First-principles data

InGaZnO4 (R3m) with Nb on 11.1% of the In sites (1.4×10²¹ cm⁻³), crystal with Ga and Zn in separate layers, periodic array of neutral dopants, at the undoped r2SCAN lattice, site symmetry m, no spin-orbit coupling
functional: DFT (r2SCAN)
remark: not checked against measurements; another form is close in energy, and other methods may prefer it
mean energy of the third-lowest majority-spin Nb d level in the conduction band (above the valence band edge): 3.27 eV
bottom of the third-lowest majority-spin Nb d level in the conduction band (above the valence band edge): 3.24 eV
top of the third-lowest majority-spin Nb d level in the conduction band (above the valence band edge): 3.30 eV
filling of the third-lowest majority-spin Nb d level in the conduction band: 0.0 %
share on Nb of the third-lowest majority-spin Nb d level in the conduction band: 73 %